First-principles data

| compound | system | method | remark | result |
|---|---|---|---|---|
| the reaction CCHC* → CHC* + C* on Rh(111) precovered with 6.0 N per nm² | 1.01 nm² cell | harmonic transition-state theory on RPBE//rev-vdW-DF2 | the layer has a lower arrangement that the search missed | log10 of the forward rate constant in s⁻¹ (200 °C) -2.5; log10 of the forward rate constant in s⁻¹ (300 °C) 0.4; log10 of the forward rate constant in s⁻¹ (400 °C) 2.4; log10 of the backward rate constant in s⁻¹ (300 °C, per site at unit coverages) 5.9 |
| wurtzite AlN | defect pair of zirconium replacing aluminum and hafnium replacing aluminum, charge +1, spin 1/2, about C1 symmetry, nucleus: Al with 4 N at 1.86 to 1.90 Å, 3.15 Å from the atom with the most spin | DD-PBE0 on HSE06 geometries | the isotropic part lacks core polarization | isotropic ²⁷Al hyperfine coupling a 12.8 MHz; axial ²⁷Al hyperfine coupling b (A∥ = a + 2b) 0.78 MHz |
| single Nb atom on freestanding 1T-ZrS2 monolayer with two S vacancies at nearest sites on opposite faces | initial adsorption site, periodic layer of 46 atoms per supercell | r²SCAN+rVV10 | - | highest filled level relative to the vacuum (on the atom's side) -5.22 eV; lowest empty level relative to the vacuum (on the atom's side) -5.08 eV |
| H/4H-SiC(000-1) at a coverage of one H on every surface C site | etch step H2O2(g) → H2O (near the surface, with no covalent bond to it) + O (on the site's neighbour Si and a further C), with the surface's Si-C parted (the first reaction of H2O2 near the C-Si back bond of (*Si)3CH), 0.98 nm² surface cell | HSE06-D3(BJ)//r²SCAN+rVV10 | on the hexagonally stacked one of this polytype's two terraces | theoretical gap of the thin slab with its surface states (before the step) 3.52 eV; highest occupied level of the slab (before the step, relative to vacuum) -4.45 eV; lowest unoccupied level of the slab (before the step, relative to vacuum) -0.93 eV; theoretical gap of the thin slab with its surface states (with the products adsorbed) 3.47 eV |
| amorphous In-Ga-Zn oxide (In:Ga:Zn = 1:3:2) | Ga atom (bonded to 4 O; 3.55 Å from the defect) at an O vacancy (charge +2; the missing O was bonded to 3 Ga; nearest metals Ga at 1.9 Å, Ga at 2.1 Å, Ga at 2.4 Å, Ga at 3.3 Å and Ga at 3.3 Å) | r²SCAN | such values missed their lab check; a learned potential made the glass; includes a lasting rearrangement of the glass | quadrupole coupling C_Q of ⁷¹Ga 20.6 MHz; field-gradient asymmetry η 0.64 |
| InGaZnO4 | oxygen recoil atom, layered structure with Ga/Zn ordering, lattice parameters b < a < c, bonded to 1 Ga and 3 In, 182-atom cell, 0 K, knock-on direction roughly 3° off [100], 62° away from the nearest bond direction, path passing 0.9 Å from the In atom 3.9 Å ahead | r²SCAN molecular dynamics | not checked against measurements; may depend on the k-points and the cell's size | energy stored in the relaxed damage (after a recoil of 14.3 eV) 6.22 eV |
| molybdenum (110) (clean starting surface, added sulfur coverage 1.2 nm⁻²) | recoil ejection of MoS from the surface, collective kick of the MoS unit (shared ligands in) along the surface normal, outward, 10 Mo–Mo and 3 S–Mo bonds to the surface, Mo at −1.66 Å relative to the highest atom, 0.84 nm² cell, 0 K, one 10.77 eV trajectory | r²SCAN molecular dynamics | - | gain in potential energy (at 173.78 fs) 8.02 eV; gain in potential energy (at 178.03 fs) 8.22 eV; gain in potential energy (at 233.24 fs) 9.06 eV |
| amorphous SiO2 with 4.1 OH per nm² | loss peak (mostly the bend of OH bonded to Si) in the infrared difference spectrum (after less before, reacting groups only, field normal to the surface, 20 cm-1 line width) of the step O-H* + SiMe3(OEt) → O-SiMe2(OEt)* + CH4, 1.5 nm² cell | r²SCAN+rVV10 | not checked against measurements; one small patch, and a learned potential made the glass; the product may have lower forms | infrared intensity lost (per cell, as that of one line of the same height) 24 km/mol |
| the first transition state in the aqueous cleavage of the Si-O bond of Si(OH)3-OSi(OH)3 (a cluster model of SiO2) by water | 6 further explicit waters, in pure water, associative path; at this point: Si-O forms | ωB97M-V/SMD//B3LYP-D4 | - | Si-O Wiberg bond order (bond to the leaving group) 0.69; intrinsic atomic orbital charge on the central Si 1.89 e; intrinsic atomic orbital charge on the leaving O -1.02 e; Si-O Wiberg bond order (forming bond) 0.25 |
| O₂Si≡Si• centre near the SiO2/Si(110) interface | 1.4 Å into the amorphous SiO2 from interface 1, total charge 0, reaction: Si-H + HCl → Si-Cl + H2 | HISS | one path at one site in one model; the products have a lower arrangement; not checked against measurements | reverse barrier 1.74 eV; reaction energy (final less initial state) -0.26 eV |
| the gas-phase dissociative electron attachment e⁻ + BMe2(NC4H8) → BMe2⁻ + NC4H8 | ligand: pyrrolidino | ωB97M-V//ωB97X-D3(BJ) | not checked against measurements | thermochemical threshold energy at 0 K 5.30 eV |
| HfO2:La (Pca2₁, 12.5% cation-site substitution, 3.12% of O sites vacant for charge balance) | on a (001) polar-phase template at +2% epitaxial strain, in its own energetically favored orientation, one Hf28La4O62 quasirandom configuration | HSE06 on r²SCAN+rVV10 geometries | not checked against measurements; the polar phase is strongly distorted | energy relative to the polar Pca21 film -9.9 meV per formula unit |
| hydrogen interstitial (H_i) in a-In-Mg-Zn-O with In:Mg:Zn = 3:1:2 | average over sites | HISS | a learned potential made the glass; leaves out levels buried in the valence band, so may be too shallow | filled Kohn-Sham level of H relative to the conduction band minimum (charge -1) -2.49 eV |
| gaseous Fe(chd)(CO)3 | name: tricarbonyl(1,3-cyclohexadiene)iron | G0W0@ωB97X-D3(BJ)//ωB97X-D3(BJ) | not checked against measurements | binding energy of occupied level 25 (counted from the highest, with levels of like energy grouped) 26.5 eV; binding energy of occupied level 26 (counted from the highest, with levels of like energy grouped) 34.5 eV |
| amorphous InGaO_x (In/Ga = 3/1) | O atom (bonded to 4 In at 2.08 to 2.25 Å), quenched sample no. 6, free of defects | r²SCAN with semicore states | such values missed their lab check; a learned potential made the glass | quadrupole coupling C_Q of ¹⁷O -1.99 MHz |
| Ir(111), with a quarter layer of O in fcc hollows (2×2) | band of the bend of CH bonded to two C and Pt (mixed with the C-C stretch of CH bonded to two C and Pt; the 3rd highest in wavenumber of 6 such; one mode per cell) at the reacting site after the step Pt(MeCp)Me3 → C9H15Pt* + H* (Pt(MeCp)Me3 dissociates at a C-H bond of the ring's methyl), cell area 1.0 nm² | rev-vdW-DF2 | such values missed their lab check in r2SCAN+rVV10; the product may have lower forms | harmonic wavenumber 1068 cm-1 |
| amorphous In-Zn oxide (In:Zn = 2:1) | O atom (of a hydroxyl; neighbours Zn at 1.98 Å (which has 5 O), Zn at 2.19 Å (5 O), In at 2.28 Å (4 O); H at 0.976 Å; 0.98 Å from the defect) at interstitial H (charge -1; as a hydroxyl; nearest metals Zn at 2.5 Å, Zn at 2.7 Å, In at 2.7 Å, In at 3.0 Å and In at 3.0 Å) | LAK ΔSCF on r²SCAN geometries | a learned potential made the glass; the structure isn't a minimum in HSE06; it may ionize in a larger cell; metals trap two of the electrons, and in HSE06 such forms are almost never as stable as charge +1; includes a lasting rearrangement of the glass; without the cell's charged background, about 0.2 eV higher per unit of positive charge | core-level O 1s binding-energy shift (relative to its element's mean in the defect-free film) 0.95 eV |
| aqueous cleavage of the Si-O bond of SiF-O at a corner of the prism Si6O9, on the edge between its two triangles, whose other corners bear H (a cluster model of SiO2) by acid hydrolysis with H3O⁺ | associative attack at 1 molar etchant, with 3 more water molecules included explicitly | ωB97M-V/SMD//B3LYP-D4 | this method missed its lab check; a structure keeps a stray imaginary mode; probably too high, as the hydronium must stay beside the bond | gas-phase electronic part of the Gibbs energy barrier at 25 °C 78.2 kJ/mol; continuum solvation part of the Gibbs energy barrier at 25 °C -46.3 kJ/mol; zero-point part of the Gibbs energy barrier at 25 °C 9.2 kJ/mol; thermal enthalpy part of the Gibbs energy barrier at 25 °C -3.9 kJ/mol; entropic (-TΔS) part of the Gibbs energy barrier at 25 °C 64.6 kJ/mol |
| InP (110) surface, otherwise clean | reaction In(CH3)2* → InCH3* + CH3* (decomposition of an adsorbed fragment; the group's CH3 moves to a surface In atom that is bonded to its site, and its In atom bonds to a surface In atom that is bonded to its site) at two bonded surface atoms (In-CH3 and P-In(CH3)2), 1.47 nm² surface cell | r²SCAN+rVV10 | the surface rearranged as it relaxed | length of the new C-In bond in the product 2.17 Å; In-In distance in the product between the atoms that were meant to bond 3.40 Å |
| Rh in place of one Si atom 2.1 Å below the Ru/Si-terminated CsCl-type RuSi(110) surface | - | rev-vdW-DF2 | - | height of Rh above the clean surface's top atoms -2.09 Å; displacement of Rh from the lattice site 0.01 Å; distance from Rh to the nearest Ru 2.53 Å; distance from Rh to the nearest Si 2.85 Å; Bader charge of Rh -0.15 e; largest displacement of a host atom 0.12 Å |
| H-decorated As vacancy near the Al2O3 interface on the Ga-terminated GaAs(001) surface | 1.7 Å into the GaAs from interface 1, its upper cation-terminated (001) face against Al2O3 | HSE | one site in one model; shallow levels aren't counted; the passivant doesn't stay bonded at the defect; includes a wider rearrangement of the stack; its depth differs with its charge | stable charge with the Fermi level at the VBM of GaAs 2 e; stable charge with the Fermi level at the CBM of GaAs 0.00 e |
| amorphous InGaO_x (In/Ga = 1/5) | O atom (bonded to 2 In and 1 Ga at 1.88 to 2.09 Å), quenched sample no. 3, free of defects | r²SCAN with semicore states | such values missed their lab check; a learned potential made the glass | quadrupole coupling C_Q of ¹⁷O 6.16 MHz |
| amorphous In-Ga-Zn-O (In:Ga:Zn = 3:1:1) | O atom (of those within 4 Å) whose 1s level changes most at an O vacancy (charge 0) | r²SCAN with half a core hole | such values missed their lab check; a learned potential made the glass; some sites may ionize in a larger cell; some sites aren't minima in HSE06; some sites include a lasting rearrangement of the glass | shift of the onset of the O K-edge absorption (relative to the same atom without the defect, mean over the 6 sites where it's bonded to 3 In) -0.53 eV; shift of the onset of the O K-edge absorption (relative to the same atom without the defect, mean over the 4 sites where it's bonded to 3 In and 1 Ga) -0.43 eV; shift of the onset of the O K-edge absorption (relative to the same atom without the defect, mean over the 3 sites where it's bonded to 1 In, 1 Ga and 2 Zn) -0.54 eV; shift of the centroid of the O K-edge absorption (relative to the same atom without the defect, mean over 31 sites) -0.17 eV; shift of the centroid of the O K-edge absorption (relative to the same atom without the defect, lowest of 31 sites) -0.70 eV; shift of the centroid of the O K-edge absorption (relative to the same atom without the defect, highest of 31 sites) 0.26 eV |
| Y at the Σ13 (320)[001] symmetric tilt grain boundary in fcc Cu | one solute atom per 0.69 nm² | GGA-PBEsol | only its sign in r2SCAN was checked against measurements | Rice-Wang change in the work of separation per solute atom (negative if embrittling) (solute at its most stable site on either fracture surface) -0.37 eV |